According to r2SCAN molecular dynamics, one impact of a neutral 25 eV H atom on non-crystalline Al2O3 with F, in reconstructed form (θ = 0°, impact point 0.1 Å from the uppermost Al atom, impact parameter 0.84 Å to an F at +1.3 Å and 0.10 Å to an Al at 0 Å relative to the top, T_s = 0 K, depth positive below the highest host atom, negative above) (remark: one trajectory, not a mean; a learned potential made the glass) has an instantaneous slab kinetic energy (t = 0.1 fs) of 0.00 eV, an instantaneous slab kinetic energy (t = 1 fs) of 0.00 eV, an instantaneous slab kinetic energy (t = 2 fs) of 0.00 eV, an instantaneous slab kinetic energy (t = 2.9 fs) of 0.00 eV, an instantaneous slab kinetic energy (t = 3.8 fs) of 0.02 eV and an instantaneous slab kinetic energy (t = 4.9 fs) of 0.21 eV.
At the harmonic transition-state theory on rev-vdW-DF2 level, the bond-breaking step BH3* → BH2* + hydrogen adatom on molybdenum (321) with a preadsorbed N(CH3)2 density of 3.6 nm⁻² (surface cell area 1.11 nm²) (remark: this method missed its lab check on clean surfaces' barriers; the layer rearranges into a higher form than its reference, and a lower one may exist) shows a log₁₀(k_−1/s⁻¹), reverse step, per site with θ = 1 for each reacting adsorbate, T = 300 °C of 8.0.
At the HSE06 on r2SCAN geometries level, an O atom (bonded to 1 In and 2 Ga; 3.53 Å from the defect) at an O vacancy (charge +2; the missing O was bonded to 1 In and 2 Ga; nearest metals Ga at 1.9 Å, In at 2.2 Å, Ga at 2.3 Å, Ga at 3.2 Å and Ga at 3.3 Å) in amorphous indium-gallium oxide (1:5 In:Ga) (remark: such values missed their lab check; a learned potential made the glass) shows a ¹⁷O quadrupole coupling constant (C_Q) of 5.95 MHz.
At the RPBE//rev-vdW-DF2 level, the reaction Si3H8* → SiH3SiHSiH3* + H* on Si-terminated PtSi(011) (axes b < a < c) precovered with 3.8 CH3 per nm² (1.58 nm² cell) (remark: not checked against measurements) shows an energy change of the surface reaction, each species adsorbed on its own of -1.18 eV.